| Compound | Space group | System | Theory | Remark | Result |
|---|---|---|---|---|---|
| Li3PrSb2 | No. 164 | (10-10) surface plane, d_slab = 3.9 Å | PBEsol | - | average nearest-neighbor distance 2.771 Å; vertical distance between the film's topmost and bottommost nuclei 3.231 Å; shortest interatomic distance 2.657 Å |
| MnP-type NiSi | Pnma | (001) surface, 11.0 Å film | r²SCAN | - | average nearest-neighbor distance 2.262 Å; vertical distance between the film's topmost and bottommost nuclei 9.800 Å; shortest interatomic distance 2.237 Å |
| Pd3Cu7 | C2/m | (100) surface, 6.4 Å film | r²SCAN | - | average nearest-neighbor distance 2.518 Å; vertical distance between the film's topmost and bottommost nuclei 5.031 Å; shortest interatomic distance 2.472 Å |
| Zr2PdAl2 | P4/mbm | (100) surface, 19.4 Å film | r²SCAN | - | average nearest-neighbor distance 2.625 Å; vertical distance between the film's topmost and bottommost nuclei 18.35 Å; shortest interatomic distance 2.457 Å |
| YTaN2O | No. 62 | (001) surface plane, d_slab = 11.0 Å | HSE06 | - | average nearest-neighbor distance 2.018 Å; vertical distance between the film's topmost and bottommost nuclei 10.07 Å; shortest interatomic distance 1.866 Å |
| ordered W0.5Mo0.5Te2 | No. 35 | freestanding sheet, 3-layer | r2SCAN+rVV10 | - | average nearest-neighbor distance 2.720 Å; z_max − z_min of the atomic positions 18.13 Å; average interlayer spacing 7.267 Å |
| Cu3Au-type MnPt3 | - | (311) surface plane, d_slab = 3.5 Å | PBEsol | - | average nearest-neighbor distance 2.601 Å; vertical distance between the film's topmost and bottommost nuclei 2.280 Å; shortest interatomic distance 2.571 Å |
| GdCr2Si2 | No. 139 | (100) surface plane, d_slab = 7.6 Å | PBEsol | doubtful | average nearest-neighbor distance 2.518 Å; vertical distance between the film's topmost and bottommost nuclei 6.176 Å; shortest interatomic distance 2.402 Å |
| TiHf2NbO8 | Cmmm | (010) surface, 10.2 Å film | r²SCAN | - | average nearest-neighbor distance 1.981 Å; vertical distance between the film's topmost and bottommost nuclei 9.196 Å; shortest interatomic distance 1.888 Å |
| ScZrN2 | No. 123 | (110) surface plane, d_slab = 9.0 Å | r²SCAN | - | average nearest-neighbor distance 2.193 Å; vertical distance between the film's topmost and bottommost nuclei 6.827 Å; shortest interatomic distance 2.088 Å |
| BeZnTe2 | No. 33 | (010) surface plane, d_slab = 16.5 Å | HSE06 | - | average nearest-neighbor distance 2.467 Å; vertical distance between the film's topmost and bottommost nuclei 15.07 Å; shortest interatomic distance 2.347 Å |
| Ti3Nb3GeSi2 | - | (10-10) film, about 12 Å thick (on the ordered crystal's own axes), with Pb for the outermost Si | PBEsol | - | average nearest-neighbor distance 2.583 Å; z_max − z_min of the atomic positions 11.11 Å; distance from a substituted site to the nearest host atom in the film 2.720 Å |
| CoCrP2 | No. 11 | (001) surface plane, d_slab = 11.6 Å | r²SCAN | - | average nearest-neighbor distance 2.224 Å; vertical distance between the film's topmost and bottommost nuclei 10.72 Å; shortest interatomic distance 2.147 Å |
| HfMoO4 | No. 141 | (110) surface plane, d_slab = 7.0 Å | HSE06 | - | average nearest-neighbor distance 2.021 Å; vertical distance between the film's topmost and bottommost nuclei 5.412 Å; shortest interatomic distance 1.982 Å |
| HfNi3Ge2 | No. 194 | (10-10) surface plane, d_slab = 3.5 Å | r²SCAN | - | average nearest-neighbor distance 2.401 Å; vertical distance between the film's topmost and bottommost nuclei 2.321 Å; shortest interatomic distance 2.328 Å |
| stibnite diantimony trisulfide | - | freestanding sheet, layer number N = 1 | r2SCAN+D3(BJ) | - | average nearest-neighbor distance 2.491 Å; z_max − z_min of the atomic positions 4.859 Å; cell length a 3.798 Å; length of lattice vector b 11.13 Å |
| Sc2AgGa2 | No. 12 | (010) surface plane, d_slab = 6.3 Å | r²SCAN | - | average nearest-neighbor distance 2.656 Å; vertical distance between the film's topmost and bottommost nuclei 4.803 Å; shortest interatomic distance 2.508 Å |
| MoAs2 | C2/m | (110) surface, 6.1 Å film | r²SCAN | - | average nearest-neighbor distance 2.534 Å; vertical distance between the film's topmost and bottommost nuclei 5.226 Å; shortest interatomic distance 2.514 Å |
| MgWRh2 | No. 123 | (110) surface plane, d_slab = 8.1 Å | r²SCAN | - | average nearest-neighbor distance 2.610 Å; vertical distance between the film's topmost and bottommost nuclei 6.721 Å; shortest interatomic distance 2.515 Å |
| ScCo4Sn2Ge4 | I-42m | (001) surface, 12.4 Å film | r²SCAN | - | average nearest-neighbor distance 2.374 Å; vertical distance between the film's topmost and bottommost nuclei 12.15 Å; shortest interatomic distance 2.242 Å |
| Zr2Al3 | - | film with its surfaces parallel to the (110) planes, thickness ≈ 9 Å, indexed as {210} in the underlying cubic cell, Zn substituted for the outermost Al | PBEsol | - | average nearest-neighbor distance 2.774 Å; z_max − z_min of the atomic positions 8.238 Å; distance from a substituted site to the nearest host atom in the film 2.594 Å |
| BaY2Ag3 | - | (110) film, about 8 Å thick (on the ordered crystal's own axes), with Sr for the outermost Ba | PBEsol | - | average nearest-neighbor distance 3.028 Å; z_max − z_min of the atomic positions 5.676 Å; distance from a substituted site to the nearest host atom in the film 3.473 Å |
| Ti2Te | No. 12 | (001) surface plane, d_slab = 9.4 Å | r²SCAN | - | average nearest-neighbor distance 2.755 Å; vertical distance between the film's topmost and bottommost nuclei 6.990 Å; shortest interatomic distance 2.723 Å |
| SnZrO3 | No. 148 | freestanding sheet, 2-layer | r2SCAN+rVV10 | - | average nearest-neighbor distance 2.106 Å; z_max − z_min of the atomic positions 11.17 Å; average interlayer spacing 6.787 Å |